DFT results

RPBE run on trigonal MgZnO₂ (P3m1, #156), -1% uniaxial strain along [1-100] finished: calculated band gap = 1.74 eV [expt.: Mg0.5Zn0.5O (alloy): band gap = 4.5 eV (film, metastable solid solution)]
PBE+D3(BJ) run on trigonal Re₂S₃Se (P3m1, #156) finished: elastic constant C33 = 73.41 GPa, elastic constant C44 = 23.10 GPa, Poisson's ratio (Hill average) = 0.248
PBEsol run on rhombohedral MgCd₃SSe₃ (R3m, #160), +3.6% shear strain between [1-100] and [11-20] finished: electron effective mass = 0.10 m_e
PBE run on eta-carbide Mo₃Ni₃C finished: largest spin moment on one atom = 0.000 μB